Formula & Symmetry & Case & Functional & Remark & Result \\
\hline
LuNixMn1−xO3 (x = 0.5) & #62 & random solid solution & r2SCAN+U & - & formation energy -2.80 eV/atom \\
double perovskite Ba2InNbO6 & - & neutral Ba vacancy (V_Ba), under barium-rich conditions & r2SCAN & - & unrelaxed formation energy 10.62 eV; change of net moment 2 μB \\
ZnMoTeO6 & #18 & O vacancy (V_O), 4c position, (x, y, z) = (0.15, 0.28, 0.57), growth chemical potentials minimizing the defect's E_form & r2SCAN+rVV10 with HSE06 band edges & - & formation energy with Fermi level in mid gap 0.99 eV \\
rutile SnO2 & - & Ga-Ga pair (Ga_Sn–Ga_Sn) & PBE0 & the host may rearrange around Ga_Sn–Ga_Sn(+1) & transition level above valence band (+1/0) 0.69 eV \\